Cs2CuCmBr6 (Fm-3m) | r²SCAN+rVV10 | nearest neighbours (Cu–Br) 2.65 Å | nearest neighbours (Cm–Br) 2.83 Å | nearest neighbours (Cs–Br) 3.88 Å
NaZnPO4 (sodium zinc phosphate) (I-4) | r2SCAN | quadrupole coupling size (Zn) 7.23 MHz | highest NQR line (Zn) 2.17 MHz | field gradient Vzz (P) 0.009 ×10²¹ V/m² | field gradient's asymmetry (P) 0.00 | field gradient Vzz (O) 9.25 ×10²¹ V/m² | field gradient's asymmetry (O) 0.32
Co3Gd2Si5 (Ibam) | r2SCAN | states at the Fermi level per eV per atom of its element (Gd 5d) 0.49 | states at the Fermi level per eV per atom of its element (Gd 4f) 0.034 | states at the Fermi level per eV per atom of its element (Co 3d) 0.75 | states at the Fermi level per eV per atom of its element (Si 3p) 0.24
ZrIr4Ga3 (P4/mmm) | r2SCAN | mean Bader charge (Zr) 1.82 e | mean Bader charge (Ir) -1.01 e | mean Bader charge (Ga) 0.74 e
perovskite IrO3Sr | r2SCAN | mean Bader basin volume (Sr) 15.0 Å³ | mean Bader basin volume (Ir) 12.2 Å³ | mean Bader basin volume (O) 11.5 Å³
Fe4Sb12Sc (Im-3) | r2SCAN | sizes of spin moments (with spin-orbit coupling, Fe) 1.40 μB
NbTi2 (P2_1/m) | r2SCAN | formation energy 0.1 eV per atom
Sr3RuN3 (Cmcm) | r2SCAN | elastic constant (C44) 40.7 GPa | elastic constant (C55) 34.1 GPa | elastic constant (C66) 37.1 GPa